Computed values

With r2SCAN, we obtain for an O atom (bonded to 1 In, 2 Ga and 1 Zn; 2.65 Å from the defect) at an O vacancy (charge 0; the missing O was bonded to 3 In and 1 Zn; nearest metals Zn at 1.6 Å, In at 2.0 Å, In at 2.3 Å, In at 2.5 Å and Zn at 3.0 Å) in amorphous InGaZnO4 (remark: such values missed their lab check; a learned potential made the glass; the sign means little, as η is near 1) a ¹⁷O quadrupole coupling C_Q (eQV_zz/h) of -1.09 MHz and an EFG tensor asymmetry of 0.90.
With HSE06, we obtain for interstitial B in m-hafnium dioxide (charge 0, spin 1/2, about C1 symmetry, nucleus: B with 2 O at 1.48 to 1.50 Å and 3 Hf at 2.36 to 2.74 Å, part of the defect and with the most spin) (remark: this charge is never the stable one) a ¹¹B nuclear quadrupole coupling eQV_zz/h of -2.19 MHz, an asymmetry parameter of the electric-field-gradient (EFG) tensor of 0.21, a Voronoi atomic spin population ρ of 0.415 electrons, a s-projected spin magnetization within the atom's PAW sphere of 0.026 electrons and a Np↑ − Np↓ in the atom's PAW sphere of 0.189 electrons.
Calculations on a Si atom (in C4H12N2Si; bonded to 2 N, and to O and Ru of the surface) of reacted SiH2(NMe2)2 (split into C4H12N2Si (on O and Ru) and 2 × H (on Ru)) on Ru(0001), with a quarter layer of O in hcp hollows (2×2) (coverage 0.99 per nm²) with r²SCAN ΔSCF on r²SCAN+rVV10 geometries (remark: not checked against measurements; other products may be lower) yield a core-level Si 2p3/2 binding-energy shift (relative to Si bonded to 2 H and 2 N in gaseous SiH2(NMe2)2, after adding the adsorbate-free surface's work function) of -0.69 eV, an initial-state part of the Si 2p3/2 shift (relative to Si bonded to 2 H and 2 N in gaseous SiH2(NMe2)2, after adding the adsorbate-free surface's work function) of 1.86 eV and a final-state (screening) part of the Si 2p3/2 shift (relative to Si bonded to 2 H and 2 N in gaseous SiH2(NMe2)2, after adding the adsorbate-free surface's work function) of -2.55 eV.
Calculations on CoCp(CO)2 adsorbed on Si(100)-(2×1), with one F on each dimer atom (coverage 0.85 per nm², intact) with r²SCAN+rVV10 (remark: at best metastable, as a reacted form is lower in r2SCAN+rVV10) yield a shortest non-bonded adsorbate O to surface Si distance of 3.00 Å, a largest change in Co–C bond distance upon adsorption of -0.023 Å and a largest change in C–O bond distance upon adsorption of 0.013 Å.
Calculations on a vacuum-separated Hf0.5Zr0.5O2 (101) slab containing 5 cation planes and constructed from the tetragonal structure (space group P42/nmc) (indexed on a 3.6 × 3.6 × 5.2 Å cell, Hf and Zr in alternate planes, with 3 NH3 taken up on each face per 45 Å² cell) with r²SCAN+rVV10 (remark: not checked against measurements; it may have no barrier to the lower form; some molecules are loosely bound and turn easily; sensitive to the arrangement of H; only metastable) yield a ⟨q_Bader⟩ of cations in cation layer 1 (numbered from the higher-E_vac side) of 2.64 e, a ⟨q_Bader⟩ of cations in cation layer 2 (numbered from the higher-E_vac side) of 2.67 e, a ⟨q_Bader⟩ of cations in cation layer 3 (numbered from the higher-E_vac side) of 2.68 e, a ⟨q_Bader⟩ of cations in cation layer 4 (numbered from the higher-E_vac side) of 2.67 e and a ⟨q_Bader⟩ of cations in cation layer 5 (numbered from the higher-E_vac side) of 2.66 e.
With rev-vdW-DF2//r²SCAN+rVV10, we obtain for O2 on an a-SiO2 slab with surface densities of 2.1 trimethylsiloxy and 2.1 OH per nm² (coverage 0.69 per nm², intact) (remark: not checked against measurements; one small patch, and a learned potential made the glass; the surface is metastable, as it has a lower form; at best metastable, as a reacted form is lower in r2SCAN+rVV10) an Ead (negative values indicate attraction to the surface) of -0.16 eV.
With r2SCAN, we obtain for S solute atom in the Σ9 (221)/[1-10] symmetric tilt GB of face-centred cubic Cu (one solute atom per 0.77 nm²) (remark: only its sign was checked against measurements) a solute-induced change in the work of separation per solute atom in the Rice-Wang model, lowest-energy site on either fracture surface (negative = embrittling) of -1.76 eV and a solute-induced change in work of separation, with the solute at its most stable site on either fracture surface of -0.37 J/m2.
Calculations on an extra Si atom in amorphous MoN (relaxed from the largest voids, mean over sites) with RPBE on r²SCAN geometries (remark: the same calculation in r2SCAN missed its lab check; a learned potential made the glass; some hops end in hardly any well; single hops understate the barrier to diffusion) yield a lowest hopping barrier (single jump) of 1.54 eV and a dissolution energy at the saddle point of the lowest-barrier hop, relative to bulk Si of 1.52 eV.
With PBEsol ΔSCF on r²SCAN+rVV10 geometries, we obtain for a surface O atom (bonded to H and 3 Zn; level with the adsorbate-free surface's top heavy atom) beside the adsorbed product of the step OH* + aniline → NHPh* + H2O on hydroxylated wurtzite ZnO(0001) surface with 5.6 OH per nm² in bridge sites (coverage 0.92 per nm²) (remark: the slab has an unscreened polarization field; the slab's own field lowers the top's lines by roughly 0.2 eV against the substrate's; the product may have lower forms) an O 1s BE (vs. E_vac of the adsorbate-free surface, one-point calibration to experiment) of 534.36 eV and an O 1s binding energy shift relative to the substrate peak of 0.83 eV.
With TASK, we obtain for In substituting for Hf near the a-HfO2/a-InGaZn4O7 interface (0.7 Å into the amorphous HfO2 from interface 1, at a site bonded to 5 O) (remark: one site in one model; the same calculation in HSE06 missed its lab check) a thermodynamic charge-state transition energy (+1/-1) measured from the valence band top of amorphous InGaZn4O7 of 0.50 eV.
With PBEsol, we obtain for CaLiGe2 in Pnma (r2SCAN structure, axes b < a < c) a ρ₀λ product along a (constant mean free path approximation) of 35.1 ×10⁻¹⁶ Ω m², a ρ₀λ product along b (constant mean free path approximation) of 18.1 ×10⁻¹⁶ Ω m², a ρλ along the c axis at constant λ of 46.9 ×10⁻¹⁶ Ω m² and a ρ·λ (constant-MFP model, with ρ taken as 3/Tr σ) of 28.5 ×10⁻¹⁶ Ω m².
With r²SCAN on r²SCAN+rVV10 geometries, we obtain for an F atom (bonded to C; one of 3 alike) of intact adsorbed hexafluorobutadiene on Mo(110), with half a layer of O in threefold hollows (2×1) (coverage 0.89 per nm²) (remark: a bond of the surface opens) a ground-state QTAIM charge of F of -0.66 e, a QTAIM charge of F in the presence of the core hole, including the hole's charge of 0.02 e, a number of electrons gained by the adsorbate on core-hole formation from Bader analysis, which overestimates the charge transfer of 0.52 and a full span of initial-state F 1s XPS shifts within the set of like atoms (highest − lowest) of 0.06 eV.
Calculations on Ir3Mo in P63/mmc (r2SCAN structure) with r²SCAN + SOC + Boltzmann transport with a constant mean free path (remark: the same calculation in r2SCAN missed its lab check) yield a nH(295 K) from the magnitude of the mean Hall coefficient of 16.9 ×10²² cm⁻³ and a μH/λ at 295 K (mean free path λ in nm) of 0.376 cm² V⁻¹ s⁻¹.
With r2SCAN, we obtain for wz-Al0.67Sc0.33N with a cation-site B concentration of 16.7% ((0001) film at +2% biaxial strain, one quasi-random Al24Sc16B8N48 cell) (remark: the same calculation in r2SCAN+rVV10 missed its lab check) a high-frequency dielectric constant perpendicular to the c axis of 5.27 and an ε∞,∥ of 5.42.
Calculations on the reaction O-H* + GaMe3 → O-GaMe2* + CH4 (first ligand exchange) on hydroxylated monoclinic ZrO2(-111), with 2.3 terminal OH, 2.3 bridging OH and 2.3 H2O per nm² (1.33 nm² cell) with transition-state theory on RPBE//r²SCAN+rVV10 (remark: r2SCAN+rVV10 missed its lab check on barriers) yield a log10(rate/s⁻¹) per free site from the gas at 1 Torr, 100 °C of -10.5, a log10(rate/s⁻¹) per free site from the gas at 1 Torr, 200 °C of -8.4, a log10(rate/s⁻¹) per free site from the gas at 1 Torr, 300 °C of -7.0 and a log10(rate/s⁻¹) per free site from the gas at 1 Torr, 400 °C of -6.0.
Calculations on the gas-phase reaction AsF3 + H2O → AsF2(OH) + HF with transition-state theory on ωB97M-V//PBE0-D3(BJ) (remark: not checked against measurements; the barrier from the reactants' complex may be much higher) yield a log10 of the rate per molecule in s⁻¹ at a co-reactant partial pressure of 100 Pa and 200 °C of -5.4, a log10 of the rate per molecule in s⁻¹ at a co-reactant partial pressure of 100 Pa and 300 °C of -4.0 and a log10 of the rate per molecule in s⁻¹ at a co-reactant partial pressure of 100 Pa and 400 °C of -3.0.
With optB88-vdW//r²SCAN+rVV10, we obtain for the reaction Si-H* + SiMe3(NMe2) → Si-NMe2* + SiHMe3 (SiMe3(NMe2) = (dimethylamino)trimethylsilane) on H-covered Si0.5Ge0.5(100)-(2×1) in which both atoms of every dimer carry one H each (1.22 nm² cell) (remark: not checked against measurements; one random arrangement of the alloy) a ΔE, separated reactants → adsorbed products of -0.55 eV, a reaction energy from the separated reactants to the separated products of -0.17 eV and an E_des of the gaseous product of 0.38 eV.
With LAK on r²SCAN geometries, we obtain for an O atom (bonded to 3 In and 1 Zn; 3.73 Å from the defect) at interstitial H (charge -1; as a hydroxyl; nearest metals Zn at 2.5 Å, In at 2.6 Å, In at 2.6 Å, In at 3.0 Å and In at 3.3 Å) in In-Ga-Zn oxide (amorphous, 10:1:1 metal atomic ratio) (remark: such values missed their lab check; a learned potential made the glass; it may ionize in a larger cell; metals trap two of the electrons, and in HSE06 such forms are almost never as stable as charge +1) a ¹⁷O quadrupole coupling C_Q (eQV_zz/h) of -0.81 MHz.
Calculations on the elementary step CF2CCHC(CF2)O* + * → CFCCHC(CF2)O* + F* on θ-CuAl2(001) with Al termination with rev-vdW-DF2 (remark: this method missed its lab check) yield a forward barrier Ea,fwd, referenced to the adsorbed reactant of 0.13 eV.
Calculations on an O vacancy near the interface of amorphous HfO2 on one-layer WSe2 (1.5 Å into the amorphous HfO2 from interface 2, at a site bonded to 3 Hf) with r²SCAN+rVV10 (remark: one site in one model; one charge is only metastable; the same calculation in HSE06 missed its lab check) yield a Fermi level at the +1/0 charge-state crossover, relative to the monolayer WSe2 VBM of 1.62 eV.
With r2SCAN, we obtain for the 24 Zn atoms in Ga-Zn-O in the amorphous phase (Ga:Zn at. ratio 2:1) (defect-free, quenched sample 2) (remark: not checked against measurements; a learned potential made the glass) a mean Zn 1s core-level binding-energy shift in the initial-state approximation for the 18 sites bonded to 4 O, with respect to the mean of all Zn sites of 0.05 eV and a mean Zn 1s core-level binding-energy shift in the initial-state approximation for the 5 sites bonded to 5 O, with respect to the mean of all Zn sites of -0.30 eV.
Calculations on the aqueous reaction HCl + Ta(O)(OH)2(NHTa(O)(OH)2) → Ta(O)(OH)2(NH2) + Ta(O)Cl(OH)2 (undissociated molecules at 1 mol/L in pure water, no explicit solvent) with ωB97M-V/C-PCM//B3LYP-D4 (remark: checked against only a few measurements) yield a free-energy change ΔG from reactants to products at 25 °C of -45.1 kJ mol⁻¹.
With scalar-relativistic r²SCAN, we obtain for the Si + Mn system (two neutral atoms in free space) (lowest electronic state found, the interaction energy over the bare nuclei's repulsion) (remark: not checked against measurements) a screening function at r = 1 Å of 0.0119, a screening function at r = 1.1 Å of 0.00811, a screening function at r = 1.2 Å of 0.00563, a screening function at r = 1.3 Å of 0.00385, a screening function at r = 1.4 Å of 0.00253 and a screening function at r = 1.5 Å of 0.00153.
With HSE06-D3(BJ)//r²SCAN+rVV10, we obtain for the reaction O-H* + MoO2Br2 → O-MoO2Br* + HBr at a full inhibitor layer of bis(dimethylamino)dimethylsilane (bound by SiMe2(NMe2)2 + H* → SiC4H12N* + C2H7N; 1.8 per nm²) on amorphous Al2O3 with 7.2 OH per nm² (1.11 nm² cell) (remark: not checked against measurements; an unconfirmed saddle; one patch of a glass that a learned potential made; the slab has a lower form) an ETS relative to the separated reactants of -0.56 eV, an energy barrier with respect to the adsorbed state of 0.97 eV and a transition-state energy difference between the inhibited and uninhibited surfaces (inhibited − uninhibited, each at its best site) of 0.60 eV.